DFT results

Q: What does DFT (PBE) give for the neutral Vac_In defect in rhombohedral AlInSe3 (R3c) (30-atom cell, from the pure elements) (remark: doubtful)?
A: The formation energy E_f is 3.6 eV.

Task: estimate the PBE+D3(BJ) result for a neutral Bi-on-Sb antisite in BiSbSeTe2 (R3m) (35-atom cell, from the pure elements).
Answer: formation energy E_f -0.3 eV

Q: What does RPBE give for the neutral Vac_K defect in trigonal LaZnKH6 (P3m1) (54-atom cell, from the pure elements) (remark: doubtful: it includes the strain energy of another functional's geometry)?
A: The formation energy E_f is 1.3 eV.

Q: What does PET-OMat-S (machine-learned potential) give for the neutral Vac_Se defect (site 1 of 2) in a sheet of As2Se3 (30-atom cell, As-rich) (remark: doubtful: it relaxed to a cell whose proportions differ from the given one's by over 8%)?
A: The formation energy E_f is 0.5 eV.

Task: estimate the MACE-MPA-0 (machine-learned potential) result for the neutral Vac_Al defect (site 1 of 3) in rhombohedral ordered Ga0.5Al1.5O3 (R3) (40-atom cell, from the pure elements).
Answer: formation energy E_f 11.9 eV

Q: What does BLYP+D3(BJ) give for a neutral S-on-Zn antisite in zinc-blende ZnS (F-43m) (32-atom cell, Zn-rich) (remark: doubtful: it includes the strain energy of another functional's geometry)?
A: The formation energy E_f is 5.7 eV.

Q: What does PET-MAD-S 1.6 (machine-learned potential) give for the neutral Vac_N defect (site 3 of 4) in monoclinic ordered Ta1.5Nb1.5CN2 (Cm) (36-atom cell, from the pure elements)?
A: The formation energy E_f is 2.1 eV.

Q: What does PET-MAD-S 1.6 (machine-learned potential) give for the neutral Pt_Al defect (11-fold site) in trigonal Al3Pt2 (P-3m1) (under -0.8% of biaxial strain in the (0001) plane, 45-atom cell, Al-rich)?
A: The formation energy E_f is 4.1 eV.

Q: What does DFT-LDA give for the neutral Vac_Ti defect in trigonal ordered Ti0.5Zr0.5S2 (P3m1) (24-atom cell, from the pure elements) (remark: doubtful: it includes the strain energy of another functional's geometry)?
A: The formation energy E_f is 7.4 eV.

Q: What does rVV10 give for the neutral Vac_Hf defect (next to 3 S and 3 Se) in monoclinic HfSSe (Cm) (27-atom cell, from the pure elements) (remark: doubtful: it includes the strain energy of another functional's geometry)?
A: The formation energy E_f is 6.0 eV.

Q: What does DFT (PBEsol) give for a neutral Mg vacancy (site 1 of 2) in Mg2TaMoO6 (R3) (40-atom cell, from the pure elements) (remark: not the ground state)?
A: The formation energy E_f is 2.6 eV.

Task: estimate the DFT (PBEsol) result for the neutral Vac_Al defect (site 4 of 4) in monoclinic Al2GaN3 (Cm) (36-atom cell, from the pure elements).
Answer: formation energy E_f 9.5 eV

Task: estimate the DFT (PBEsol) result for the neutral Ta_Nb defect in hexagonal NbTa2N3 (P-62c) (36-atom cell, from the pure elements).
Answer: formation energy E_f 0.0 eV

Task: estimate the PET-OMAD-S (machine-learned potential) result for the neutral Va_Al defect in AlV2C MAX phase (32-atom cell, from the pure elements).
Answer: formation energy E_f 2.7 eV

Task: estimate the PET-OMat-S (machine-learned potential) result for a neutral S vacancy in a sheet of MoS2 (under +1.5% of biaxial strain in its plane, 36-atom cell, S-rich).
Answer: formation energy E_f 2.8 eV

Task: estimate the DFT (PBEsol) result for a neutral Si vacancy in TaSiAs (P4/nmm) (24-atom cell, from the pure elements).
Answer: formation energy E_f 2.3 eV